Simulation summary

Compound	Space group	Case	Functional	Result
VSn	-	(10-11) film, about 8 Å thick	hybrid DFT (HSE06)	density of states within about 0.2 eV of the Fermi level 0.429 states/eV per atom
ScLa2	R32	Ca_{La} (next to 6 La and 6 Sc), 1 out of 16	rev-vdW-DF2	density of states within about 0.4 eV of the Fermi level 1.554 states/eV per atom
ordered In0.2Ga0.2Al0.6N	Cm	C_{N} (next to 2 Al, 1 Ga and 1 In), 1 out of 15	MACE-MPA-0 (machine-learned potential)	substitution energy 2.9 eV
ordered Sn0.3Ge0.3Si0.4	Cm	Ge_{i}^{0}, 30-atom host supercell, chemical potentials taken from the elemental phases	DFT (PBEsol)	defect formation energy 2.7 eV